Formula; Space group; Theory; Remark; Hf₂TiSe₆–Hf₂TiS₆ mixing energy (R3̄ endmembers as reference) [meV atom⁻¹]
Hf₂TiSe₃S₃; #1; PET-MAD-S 1.6 (machine-learned potential); doubtful: it includes the strain energy of another functional's geometry; 2.097
Hf₂TiSeS₅; #1; optB88-vdW; doubtful: it includes the strain energy of another functional's geometry; 1.133